DFT results

DFT-r2SCAN gives ThLiNS [P4/nmm, No. 129] a formation enthalpy of -1.95 eV/atom.
DFT-r2SCAN gives U₂PdS₄ [Fdd2, No. 43] a formation enthalpy of -1.59 eV/atom.
DFT-r2SCAN predicts that La3CuAu3 [Imm2] has a formation enthalpy of -0.74 eV/atom.
DFT-r2SCAN gives CaIn6Sn [P4/mmm] a formation enthalpy of -0.16 eV/atom.
DFT-r2SCAN predicts that Pd₄IrSc₅ [P4/mmm, No. 123] has a formation enthalpy of -0.95 eV/atom.
r²SCAN+rVV10 predicts that C₂₀H₁₈N₄O₁₂S₂ [P1̄, No. 2] has a formation enthalpy of -0.47 eV/atom.
DFT-r2SCAN predicts that Ni₄Th₃Si₄ [Immm, No. 71] has a formation enthalpy of -0.86 eV/atom.
r²SCAN+rVV10 predicts that BeTlKCl₄ [P2₁/m, No. 11] has a formation enthalpy of -1.79 eV/atom.
DFT-r2SCAN gives BiAcRa₂O₆ [R3̄, No. 148] a formation enthalpy of -2.51 eV/atom.
DFT-r2SCAN gives HfGe₂ [P6₂22, No. 180] a formation enthalpy of -0.42 eV/atom.
DFT-r2SCAN predicts that AgBa₂Si [Amm2, No. 38] has a formation enthalpy of -0.33 eV/atom.
DFT-r2SCAN predicts that Ag3ZnGa2 [Pmmn] has a formation enthalpy of 0.01 eV/atom.